Simulation summary

Formula  Case  Theory  Remark  Result
diffusion of the Si self-interstitial in bulk fluorite CoSi2  -  DFT (PBEsol)  not checked against measurements; the defect's lowest form includes an antisite, and might come apart  migration barrier 2.78 eV
interstitial H near the interface of amorphous Al2O3 on β-Ga2O3(-201)  1.2 Å into the amorphous Al2O3 from interface 2, bonded to 1 O at charge +1, bonded to 1 Ga at charge -1, Fermi level at the VBM of β-Ga2O3, against H2 molecules  HISS  one site in one model; not checked against measurements  formation energy (charge +1) -4.22 eV; formation energy (charge 0) 2.40 eV; formation energy (charge -1) 5.22 eV
F-covered monoclinic HfO2(-111), 18.3 F atoms/nm²  reaction Hf* + F* + SiI4(g) → HfI* + SiFI3(g) at a top Hf atom (originally bonded to already come out onto the surface, 6.3 Å from its site, and has 6 F), in a rebuilt form of the surface, 1.31 nm² cell  r2SCAN+rVV10  not checked against measurements; the surface has many rebuilt forms, and lower ones may exist; the surface is metastable, as it has a lower form  reaction energy of the ligand's uptake -0.21 eV
amorphous In-Ga-Zn oxide (In:Ga:Zn = 3:1:2)  O atom (neighbours Zn at 1.90 Å (which has 4 O), In at 2.15 Å (5 O), In at 2.17 Å (6 O), In at 2.35 Å (6 O)), defect-free, quenched sample 3, 1 eV broadening, energy scale calibrated to ZnO's measured peak  r2SCAN with half a core hole  such values missed their lab check; a learned potential made the glass  onset of the O K-edge absorption (where the cross-section reaches 0.25 Mb) 531.94 eV; centroid of the O K-edge absorption (over 528 to 548 eV) 538.30 eV; peak energy of the O K-edge absorption (1st of 2 peaks) 533.8 eV; peak energy of the O K-edge absorption (2nd of 2 peaks) 538.2 eV
N2H4(a) → NH2NH(a) + H(a) on the Ru(0001) surface with a preadsorbed oxygen density of 11.8 atoms/nm²  1.02 nm² cell  harmonic transition-state theory on r2SCAN+rVV10//rev-vdW-DF2  the same calculation in rev-vdW-DF2 missed its lab check on clean surfaces' barriers; any barrier to entering the layer is left out  log10 of the reaction probability per collision from the gas (300 °C, if the layer doesn't block it) -1.9
amorphous InGaZnO_x (In/Ga/Zn molar ratio 4/1/1)  O atom (bonded to 2 In, 1 Ga and 1 Zn; 2.54 Å from the defect) at an O vacancy holding one H (charge +1; as H on metal; the missing O was bonded to 2 In, 1 Ga and 1 Zn; nearest metals Ga at 2.0 Å, Zn at 2.2 Å, In at 2.4 Å, In at 2.6 Å and In at 2.8 Å)  DFT (r2SCAN)  such values missed their lab check; a learned potential made the glass  quadrupole coupling C_Q of ¹⁷O 2.58 MHz; field-gradient asymmetry η 0.88
the reaction Ta((CH3)3CN)(N(CH3)2)2* → Ta(N(CH3)2)2* + (CH3)3CN* on Si-terminated TaSi2(10-12)  -  rev-vdW-DF2  -  Ta-N distance in the transition state (breaking bond) 3.73 Å; magnitude of the transition state's imaginary frequency (rigid slab) 51 cm-1; net Bader charge on the adsorbate in the transition state -1.03 e; zero-point correction to the forward barrier -0.04 eV
monoclinic (P21/c) ZrO2 with Al on 6.25% of the cation sites and compensating vacancies on 1.56% of the O sites, with the dopants filling adjacent cation planes in turn, normal to the polar phase's b axis  stress-free, Zr30Al2O63 cell  DFT (r2SCAN)  not checked against measurements  shortest edge of the pseudocubic cell 5.141 Å; middle edge of the pseudocubic cell 5.185 Å; longest edge of the pseudocubic cell 5.346 Å